DFT results

Within rev-vdW-DF2, N diffusion toward the bulk at the Ir(111) surface (1.7 N atoms/nm², from its most stable site up to 2.15 Å deep to that 2.15 to 4.3 Å deep) (remark: not checked against measurements; not the effective barrier, as the route passes a lower minimum that would trap the atom) is found to have a saddle-point energy relative to the initial site, ZPE not included of 3.45 eV.
outward diffusion of H at the Si-terminated TaSi2(10-12) surface (the most weakly bound atom of an adsorbed layer of 9.8 H atoms/nm² (10 per cell), with the others left on the surface, from its most stable site 2.15 to 4.3 Å deep to that up to 2.15 Å deep) was studied in rev-vdW-DF2 (remark: not checked against measurements; the saddle leads to a state with another adatom moved; not the effective barrier, as the route passes a lower minimum that would trap the atom), where its saddle-point energy relative to the initial site, ZPE not included equals 0.58 eV.
inward diffusion of sulfur at the Si-terminated (011) face of RhSi with the MnP structure (axes b < a < c, 1.3 S atoms/nm², from its most stable site up to 2.15 Å deep to that 2.15 to 4.3 Å deep) was studied in r²SCAN+rVV10 on rescaled rev-vdW-DF2 geometries (remark: not checked against measurements; metastable, as a structure with a displaced host atom lies over 1 eV lower; a whole plane shifted sideways, so it may depend on the slab's size; a lower route may have been missed; the saddle leads to a state with a displaced host atom; not the effective barrier, as the route passes a lower minimum that would trap the atom), where its saddle-point energy relative to the initial site, ZPE not included equals 1.81 eV.